Calculated properties

a-InGaZnO (In:Ga:Zn = 1:2:1), O atom (of those within 4 Å) whose 1s level changes most at an O vacancy (charge +2) / r2SCAN with half a core hole (remark: such values missed their lab check; a learned potential made the glass; some sites aren't minima in HSE06; some sites include a lasting rearrangement of the glass) / normalized first moment of the O K-edge XAS (528 to 548 eV, 1 eV broadening, aligned to the measured ZnO peak), averaged across the 3 sites with bonds to 1 In and 2 Ga 538.71 eV / spectral center of mass of the oxygen K-edge XAS within 528–548 eV, after 1 eV broadening and alignment to the measured ZnO peak, mean over the 4 oxygen sites whose bonded neighbors are 1 indium, 2 gallium and 1 zinc 538.71 eV / O K-edge XANES onset energy shift with respect to the same atom in the defect-free host, 34-site average -0.25 eV / O K-edge absorption onset shift relative to the same atom without the defect, minimum over 34 sites -1.58 eV / O K-edge absorption onset shift relative to the same atom without the defect, maximum over 34 sites 0.65 eV / site-to-site variation in the shift of the oxygen K-edge onset (1σ, 34 sites) 0.47 eV